{"formula": "Mg4LaIr2 (100)", "sg": "P42/mnm, #136", "case": "thickness t = 12.6 Å", "xc": "BEEF-vdW", "remark": "doubtful: it includes the strain energy of another functional's geometry", "surface formation energy [J/m2]": 1.29}
{"formula": "ScO", "sg": "R-3m", "case": "(10-10) surface, 9.5 Å film", "xc": "MACE-MPA-0 (machine-learned potential)", "surface formation energy [J/m2]": 0.56}
{"formula": "ZrCuSi (001)", "sg": "Pnma, #62", "case": "thickness t = 10.8 Å", "xc": "r2SCAN", "surface formation energy [J/m2]": 2.39}
{"formula": "La3Ga3Ge (010)", "sg": "Imm2, #44", "case": "thickness t = 8.8 Å", "xc": "r2SCAN", "surface formation energy [J/m2]": 1.24}